{"compound": "protonolysis reaction HfI₄(g) + H₂O₂(g) → Hf(OOH)I₃(g) + HI(g)", "method": "ωB97X-D3(BJ)", "d(Hf-I) for the reacting bond of reactant 1 [Å]": 2.64, "Mayer's bond order for the reacting hafnium-iodine bond in the first-listed reactant": 1.26, "net charge on the Hf atom in reactant 1 by Hirshfeld partitioning [e]": 0.39, "H–O interatomic distance for the bond undergoing reaction in the second reactant [Å]": 0.97, "Mayer bond order (MBO) of the reactive H–O bond in the second reactant": 0.98}